When Sc on Hf's site next to Ta on Hf's site in monoclinic HfO2 (P21/c) (charge +1, spin 1/2, about C1 symmetry, nucleus: Ta with 7 O at 1.94 to 2.23 Å, part of the defect, 5.35 Å from the atom with the most spin) is calculated with HSE06 (remark: transition-metal guests' couplings missed their lab check; the PAW potential made test molecules' isotropic parts too large; the isotropic part lacks core polarization; in a test radical the isotropic part was over 25% off the all-electron value), the isotropic ¹⁸¹Ta hyperfine coupling a is -0.16 MHz.
When a Ta–C defect pair (TaHf–CO) in ordered Hf0.5Zr0.5O2 (Pc) (polar orthorhombic phase, Hf and Zr in alternate (001) planes, charge 0, spin 1/2, on the O site with 2 Hf and 1 Zr at a mean 2.11 Å, about C1 symmetry, nucleus: Ta with 1 C at 1.97 Å and 6 O at 2.04 to 2.26 Å, part of the defect, 1.97 Å from the atom with the most spin) is calculated with PBEsol on HSE06 geometries (remark: transition-metal guests' couplings missed their lab check; this charge is never the stable one; much of the isotropic part may be the PAW potential's error; the PAW potential made test molecules' isotropic parts too large; the orbital term is left out, and may be large; the isotropic part lacks core polarization), the isotropic ¹⁸¹Ta hyperfine coupling a is -59.3 MHz.